Calculated properties

RuNi5Al6 (Cmmm), (010) surface, 6.1 Å film; PET-OMat-S (machine-learned potential); surface energy per unit area 1.6 J m⁻²
LiNbIrAl(1 1 0) surface (F-43m), 6.5 Å slab; r2SCAN+SOC; surface energy per unit area 2.3 J m⁻²
zinc tantalate(1 0 0) surface (Imm2), 8.4 Å slab; MACE-MPA-0 (machine-learned potential); surface energy per unit area 0.9 J m⁻²
bismuth orthoborate(1 0 0) surface (P2_1/c), 12.4 Å slab; MACE-MPA-0+D3(BJ) (machine-learned potential); surface energy per unit area 0.5 J m⁻²
RuNi3Cu2 (P3m1), (11-20) surface, 7.6 Å film; HSE06 (remark: doubtful: it includes the strain energy of another functional's geometry); surface energy per unit area 1.7 J m⁻²
MgPb2Se3(10-10) surface (P-3m1), 10.8 Å slab; optB86b-vdW (remark: doubtful: it includes the strain energy of another functional's geometry); surface energy per unit area 0.7 J m⁻²
Cd2Hg2ZnS5 (I-4m2), (100) surface, 8.1 Å film; HSE06; surface energy per unit area 0.3 J m⁻²
gold(0001) surface (R-3m), 14.3 Å slab; HSE06 (remark: doubtful: it includes the strain energy of another functional's geometry); surface energy per unit area 0.8 J m⁻² [observed: Au (fcc, Fm-3m): mean surface energy 1.4 J/m² (solid surface tension)]
Ti5Ru4Al(1 1 0) surface (P4/mmm), 6.5 Å slab; PBEsol; surface energy per unit area 2.5 J m⁻²
Au5Cu6Zn(0 0 1) surface (Immm), 5.9 Å slab; PBEsol; surface energy per unit area 1.4 J m⁻²
Au2Ag (Pnma), (100) surface, 8.7 Å film; HSE06 (remark: doubtful: it includes the strain energy of another functional's geometry); surface energy per unit area 1.0 J m⁻²
Co3Si(0 0 1) surface (Cmcm), 10.9 Å slab; PBEsol; surface energy per unit area 2.9 J m⁻²
SrRhAs(0 0 1) surface (P2_13), 6.5 Å slab; HSE06 (remark: doubtful: it includes the strain energy of another functional's geometry); surface energy per unit area 1.0 J m⁻²
Co3Al (P-6m2), (11-20) surface, 7.7 Å film; PET-OMat-S (machine-learned potential); surface energy per unit area 2.0 J m⁻²
Nb4N5(1 0 0) surface (I4/m), 13.7 Å slab; PBEsol; surface energy per unit area 2.1 J m⁻²
Ni6Zn2Ge (P-62m), (10-10) surface, 17.6 Å film; PET-OMat-S (machine-learned potential); surface energy per unit area 1.7 J m⁻²
Pb3Sn2Se4Te(11-20) surface (R3m), 4.3 Å slab; PET-MAD-S 1.6 (machine-learned potential); surface energy per unit area 0.2 J m⁻²
Sc3SnO (P4/mbm), (100) surface, 12.3 Å film; r2SCAN+rVV10; surface energy per unit area 1.5 J m⁻²
In3Al2N4As (R3m), (11-20) surface, 5.3 Å film; SCAN+rVV10 (remark: doubtful: it includes the strain energy of another functional's geometry); surface energy per unit area 1.3 J m⁻²
LuScO2(11-20) surface (R-3m), 6.9 Å slab; PET-OMat-S (machine-learned potential); surface energy per unit area 1.0 J m⁻²
CaNiSb2(1 0 0) surface (P4/nmm), 6.5 Å slab; PBEsol; surface energy per unit area 0.8 J m⁻²
Nb2V2C3(1 1 0) surface (C2/m), 8.7 Å slab; vdW-DF2 (remark: doubtful: it includes the strain energy of another functional's geometry); surface energy per unit area 2.5 J m⁻²
ScIn2GaN4(0 1 0) surface (C2/m), 4.8 Å slab; PBEsol; surface energy per unit area 2.1 J m⁻²
WMo2Ru3(11-20) surface (P-6m2), 6.9 Å slab; PET-OMat-S (machine-learned potential); surface energy per unit area 2.6 J m⁻²